## monoclinic gallium monotelluride (201̄)
r²SCAN+rVV10 results
E_vac − E_VBM: 5.17 eV
expt.: GaTe (C2/m): ionisation energy = 4.95 eV

## lanthanum stannate pyrochlore
r2SCAN meta-GGA results
high-frequency dielectric constant ε∞ (r2SCAN): 4.19

## ordered Ga₀.₇₅Al₀.₂₅N [Cm, no. 8]
B3LYP results
calculated energy gap: 3.98 eV
expt.: Ga0.75Al0.25N (alloy, amorphous): optical gap = 4.1 eV (film, from transmission cutoff near 300 nm, UV-visible transmission)

## Sc₃Rh₇P₄ [C2/m, no. 12]
r²SCAN+rVV10 results
calculated energy gap: 0.00 eV

## dolomite CaMg(CO3)2 [R-3]
r2SCAN meta-GGA results
lattice thermal conductivity along the a axis at 300 K from the Boltzmann transport equation with r2SCAN: 7.64 W/m-K
κ_lat,b (300 K, BTE, r2SCAN): 7.64 W/m-K
phonon thermal conductivity along the c axis at 300 K from r2SCAN Boltzmann transport calculations: 6.26 W/m-K
phonon MFP at 50% of cumulative κL at 300 K from the Boltzmann transport equation with r2SCAN: 18.0 nm
r2SCAN-BTE orientationally averaged lattice thermal conductivity at 300 K in the isotopically pure limit: 7.22 W/m-K
four-phonon scattering rate of heat-carrying phonons normalized to their total rate at 300 K (Boltzmann equation, r2SCAN functional): 14.5 %
expt.: thermal conductivity = 4.7 W/(m K) (dolomite, single crystal, in the basal plane, 298 K), thermal conductivity = 4.3 W/(m K) (dolomite, single crystal, along c, 298 K)

## Li2MnSnSe4 [Pc]
r2SCAN meta-GGA results
ρ_calc: 4.07 g/cm^3
signed distance to the hull of all other phases (positive above): -8 meV atom⁻¹
E_coh per atom: 3.44 eV atom⁻¹
expt.: Li2MnSnSe4 (orthorhombic): density = 4.126 g/cm³ (calculated from X-ray cell)

## Cu₂GeSeS₂ [Cc, no. 9]
HSE06 hybrid DFT results
calculated minimum direct band gap: 1.09 eV
calculated band-gap energy (incl. SOC): 1.08 eV

## NaNb₃O₆ [Immm, no. 71]
r²SCAN+rVV10 results
magnetic moment per atom: 0.00 μB/atom